Calculated properties

compound	space group	case	method	remark	result
wurtzite BeO	P63mc	B substituting for Be, net spin 0 μB at charge -3 and 1 μB at charge -4, in a metastable form at charge -3	hybrid DFT (HSE06)	the same atoms are lower as another defect; an unsure charge correction; such energies were too low in their lab check	vertical electron photoionization energy of the defect in charge state -4 2.78 eV; vertical transition energy for radiative hole capture, initial charge state -4 6.79 eV
transition state of the gas-phase reaction MoH2Cp2 + Si(NH2)4 → MoH2(NH2)Cp + Si(NH2)3(cyclo[CHCHCHCHCH])	-	singlet path; second reactant: a molecular model of an amino group; surface modeled: silicon nitride	ωB97X-D3(BJ)	another of the model's groups binds in the highest saddle, which may lie too low	r(Si–C) for the bond being formed 2.08 Å; Mayer's bond order for the nascent silicon-carbon bond 0.74
CoSi2	Fm-3m	cleavage fracture on a (111) plane decorated with Re_Co substitutional defects, fluorite-type structure, 2.05 Re per nm² or 1 per 4 primitive cells of the plane, neutral cell, cut between atomic planes 1.53 Å apart, with Si outermost on both sides	PBEsol on rescaled r²SCAN geometries	not checked against measurements	change in relaxed work of separation per Re atom (bulk-to-surface segregation energy, negative if embrittling) -0.57 eV; relative change in relaxed cleavage energy compared with the pristine crystal -5.5 %; Griffith work of fracture after relaxation (both fracture surfaces together) 3.23 J m⁻²
F-43m CdTe containing 4.5×10²⁰ cm⁻³ of Br_Te defects (3.12% of Te sites)	-	periodic array of neutral dopants, at the undoped r2SCAN+rVV10 lattice, no spin-orbit coupling	DFT (r2SCAN)	not checked against measurements	valence-band shift ΔEv relative to the undoped crystal, aligned at the host cores -0.060 eV; valence-band-edge spectral weight after doping 96 %; bromine character of the valence band edge 0.5 %; conduction-band shift ΔEc relative to the undoped crystal, aligned at the host cores -0.113 eV; CBM spectral weight 96 %; Br contribution to the conduction band minimum 1.1 %
h-BN	-	Al substituting for B, at the measured lattice, charge -1, spin 1/2, about Cs symmetry, nucleus: N with 3 B at 1.43 to 1.49 Å, 1.49 Å from the atom with the most spin, mean of 2 alike	r²SCAN on HSE06 geometries	this charge is never the stable one	e²Qq/h (¹⁴N) -0.54 MHz; ∫(ρ↑ − ρ↓) dV over the atom's Voronoi cell 0.042 electrons
Al(CH3)2–H bond-breaking step AlH(CH3)2* → Al(CH3)2* + H* on Al-terminated Al3Ti(110) with 3.6 N(CH3)2 nm⁻² preadsorbed	-	1.4 nm² cell	harmonic transition-state theory on RPBE//rev-vdW-DF2	the layer rearranges into a higher form than its reference, and a lower one may exist; an adsorbed state may be short-lived; only an estimate, as no saddle converged	log10 kb (s⁻¹ per site, unit coverages) at 300 °C 11.9
Ga2O3 in the amorphous phase	-	H atom (neighbours Ga at 1.63 Å (which has 5 O), Ga at 1.65 Å (4 O); nearest O at 2.40 and 2.43 Å) at an O vacancy holding one H (charge 0; as H on metal; the missing O was bonded to 3 Ga; nearest metals Ga at 1.5 Å, Ga at 2.0 Å, Ga at 3.0 Å, Ga at 3.2 Å and Ga at 3.3 Å)	DFT (r2SCAN)	not checked against measurements; a learned potential made the glass; this form is never the stable one in HSE06	¹H isotropic hyperfine parameter a 2.1 MHz; A_min(¹H) (hyperfine principal value of smallest magnitude) 1.1 MHz; ¹H HFCC (intermediate-magnitude principal component) 1.4 MHz; ¹H A-tensor principal value (largest by absolute value) 3.7 MHz
polar orthorhombic (Pca21) HfO2 with Sc on 6.25% of the cation sites and W on 3.12% of the cation sites	-	stress-free, one quasi-random Hf29Sc2WO64 cell, uniform polarization reversal with oxygen crossing the cation planes, through Pbcm	DFT (r2SCAN)	the same calculation in r2SCAN+rVV10 missed its lab check; real films switch at far lower fields	ideal coercive field from the steepest point of the switching energy profile, forward 18.7 MV/cm; intrinsic coercive field from the maximum slope of the switching path, backward 18.5 MV/cm